According to rVV10, AsOF (P21) has a mean distance between the arsenic site and the 3 closest atoms of 1.846 Å.